DFT results

a Si vacancy with added H near the interface of SiO2 on Si(001) (model 2), 2.7 Å into the Si from interface 1 / HSE06 (remark: one site in one model; includes a wider rearrangement of the stack; not checked against measurements) / binding energy ΔE_b at E_F − E_V(Si) = 0 (reference: H interstitial 7.0 Å into the Si, positive for a bound state): 1.38 eV / E_b (relative to H_i at 7.0 Å depth in Si, E_F = E_V + E_g/2 of Si, positive if bound): 2.02 eV / binding energy relative to interstitial H at a depth of 7.0 Å in the Si (positive if bound) with the Fermi level at the Si conduction band minimum: 1.94 eV